First-principles data

## Sc3Ni intermetallic in Cmcm
PBEsol results
cell volume per atom: 19.9 Å³ per atom

## Sr2CoZnO2Se2 in P3m1
LDA+U results
cell volume per atom: 19.1 Å³ per atom

## VNb7 in P4/mmm
HSE12 results
cell volume per atom: 17.3 Å³ per atom

## zinc nitride (ZnN6) in C2
PET-MAD-S 1.6 (machine-learned potential) results
cell volume per atom: 14.4 Å³ per atom

## IrCo4Ag intermetallic in P3m1
r2SCAN results
cell volume per atom: 12.6 Å³ per atom

## cesium lithium zirconium fluoride (CsLiZrF6) in P312, +1.5% biaxial strain in the (0001) plane
r2SCAN results
cell volume per atom: 18.8 Å³ per atom

## Fe7Pt in I4/mmm
vdW-DF2 results
cell volume per atom: 13.2 Å³ per atom

## WMoP2As2 in Cm, +2.25% biaxial strain in the (010) plane
r2SCAN results
cell volume per atom: 16.4 Å³ per atom